Calculations on the (001) surface of ZrPd2Cu (space group Pmmn) (9.7 Å film) with HSE06 (remark: doubtful: it includes the strain energy of another functional's geometry) yield a surface energy of 1.90 J/m2.
With HSE06, we obtain for the (010) surface of Sr3Mg2Al4 (space group C2/m) (9.6 Å film) (remark: doubtful: it includes the strain energy of another functional's geometry) a surface energy of 0.71 J/m2.
With SevenNet-l3i5 (machine-learned potential), we obtain for the (10-10) surface of CrNi5 (space group P-62m) (11.0 Å film) a surface energy of 2.74 J/m2.
Calculations on TaNb₂Mo₃(010) (space group Amm2) (slab thickness = 9.6 Å) with HSE06 (remark: doubtful: it includes the strain energy of another functional's geometry) yield a surface energy of 3.31 J/m2.
With PBEsol, we obtain for ordered Ga₀.₆Al₀.₄P₀.₆Sb₀.₄(11-20) (space group R3m) (slab thickness = 6.1 Å) a surface energy of 0.68 J/m2.
Calculations on Y₂Pt₆Al(001) (space group C2/m) (slab thickness = 12.0 Å) with PBEsol yield a surface energy of 1.05 J/m2.
Calculations on Co₆Pd(100) (space group I4/mmm) (slab thickness = 6.3 Å) with r²SCAN+rVV10 (remark: doubtful: it includes the strain energy of another functional's geometry) yield a surface energy of 2.75 J/m2.
Calculations on ScNiCu(110) (space group I4mm) (slab thickness = 4.5 Å) with PET-OMat-S (machine-learned potential) yield a surface energy of 1.15 J/m2.
Calculations on the (001) surface of UWC2 (space group Pnma) (5.5 Å film) with HSE06 (remark: doubtful: it includes the strain energy of another functional's geometry) yield a surface energy of 3.33 J/m2.
Calculations on RhPt₂(101) (space group I4₁/amd) (slab thickness = 7.6 Å) with HSE06 (remark: doubtful: it includes the strain energy of another functional's geometry) yield a surface energy of 2.28 J/m2.
Calculations on ordered Mg₀.₄Zn₀.₆Te(100) (space group I-4m2) (slab thickness = 6.6 Å) with HSE06 yield a surface energy of 0.32 J/m2.
Calculations on Ta₂MoPd(110) (space group P4/mmm) (slab thickness = 11.4 Å) with r2SCAN yield a surface energy of 2.34 J/m2.
Calculations on ordered Cd₀.₄Hg₀.₂Zn₀.₄S(010) (space group Cm) (slab thickness = 4.0 Å) with HSE06 yield a surface energy of 0.28 J/m2.
With r2SCAN, we obtain for Co₃PdNi(11-20) (space group R3m) (slab thickness = 8.9 Å) (remark: doubtful: it includes the strain energy of another functional's geometry) a surface energy of 1.99 J/m2.
Calculations on MnCuGa(10-10) (space group P-62m) (slab thickness = 8.1 Å) with HSE06 (remark: doubtful: it includes the strain energy of another functional's geometry) yield a surface energy of 1.11 J/m2.
With mBEEF, we obtain for Ti₄RuFe₃(110) (space group P4/mmm) (slab thickness = 10.4 Å) (remark: doubtful: it includes the strain energy of another functional's geometry) a surface energy of 2.81 J/m2.
With r2SCAN, we obtain for Y₃GeC(100) (space group Cmcm) (slab thickness = 5.5 Å) (remark: doubtful: the cells may differ in a second way, such as a distortion that only some of them made, so their differences needn't come from the stated change) a surface energy of 1.37 J/m2.
Calculations on TiNbVSn(110) (space group F-43m) (slab thickness = 9.1 Å) with GAM (remark: doubtful: it includes the strain energy of another functional's geometry) yield a surface energy of 2.11 J/m2.
With PET-OMat-S (machine-learned potential), we obtain for Mn₂Fe₄Co(11-20) (space group R3m) (slab thickness = 6.1 Å) a surface energy of 2.56 J/m2.
Calculations on Ti₂Mo₂N₃(100) (space group I4/mmm) (slab thickness = 4.2 Å) with r2SCAN yield a surface energy of 1.75 J/m2.
Calculations on orthorhombic UB₂C(001) (slab thickness = 12.2 Å) with r2SCAN yield a surface energy of 3.16 J/m2.
Calculations on the (001) surface of CaV2O6 (space group C2/c) (5.6 Å film) with MS-PBEl (remark: doubtful: it includes the strain energy of another functional's geometry) yield a surface energy of 0.40 J/m2.
Calculations on Cd₆SSe₄Te(100) (space group C2) (slab thickness = 6.5 Å) with LDA (remark: doubtful: it includes the strain energy of another functional's geometry) yield a surface energy of 0.44 J/m2.
With MACE-MPA-0 (machine-learned potential), we obtain for IrCo₃(11-20) (space group P-6m2) (slab thickness = 3.9 Å) a surface energy of 2.51 J/m2.
Calculations on PdBiAs(001) (space group P2₁3) (slab thickness = 12.7 Å) with r²SCAN+SOC (remark: doubtful: it includes the strain energy of another functional's geometry) yield a surface energy of 0.59 J/m2.
With HISS, we obtain for Mn₂Ni₄Zn₃(001) (space group C2/m) (slab thickness = 14.7 Å) (remark: doubtful: it includes the strain energy of another functional's geometry) a surface energy of 1.59 J/m2.
With HISS, we obtain for CuGePS(11-20) (space group R3m) (slab thickness = 5.6 Å) (remark: doubtful: it includes the strain energy of another functional's geometry) a surface energy of 0.78 J/m2.
Calculations on the (11-20) surface of Y2TeS (space group R3m) (5.9 Å film) with HSE06 (remark: doubtful: it includes the strain energy of another functional's geometry) yield a surface energy of 0.95 J/m2.
Calculations on the (100) surface of Sr4Sb2N (space group I4/mmm) (12.6 Å film) with PBEsol yield a surface energy of 0.65 J/m2.
With HSE06, we obtain for TaW₅Mo₆(001) (space group Immm) (slab thickness = 20.1 Å) (remark: doubtful: it includes the strain energy of another functional's geometry) a surface energy of 3.54 J/m2.
Calculations on ordered Cd₀.₅Zn₀.₅S₀.₅Se₀.₅(010) (space group Pm) (slab thickness = 14.1 Å) with r2SCAN yield a surface energy of 0.34 J/m2.
Calculations on TaNi₇As₂(100) (space group I4/mmm) (slab thickness = 7.3 Å) with HSE06 (remark: doubtful: it includes the strain energy of another functional's geometry) yield a surface energy of 1.60 J/m2.